Calculations on Cr2MoVN4 (P-6m2) (-2.25% equibiaxial strain in (0001), other strain components zero) with PBEsol+DMFT yield a highest long-lived on-site d-electron moment in the paramagnetic (PM) phase of 0.404 μ_B, a largest instantaneous d-shell moment m_inst of 1.895 μ_B and a m*/m_band of 1.450.

Calculations on carbon dioxide (P42/mnm) (at 1.5 GPa) with rVV10 yield an electron effective mass of 0.74 m0.

Calculations on BaAl2SnO6 (P4/mmm) (at 8 GPa) with r²SCAN yield a volume strain ε_V of -3.878 %.

With MACE-MPA-0 (machine-learned potential), we obtain for TaCuAl (Imma) a G_H of 101.7 GPa, a Hill Young's modulus E_H of 258.8 GPa, a Poisson's ratio (Hill) of 0.273, an isotropic aggregate V_P of 5.592 km s⁻¹, an aggregate shear-wave velocity V_S of 3.126 km s⁻¹ and a Debye characteristic temperature from elastic data of 425.4 K.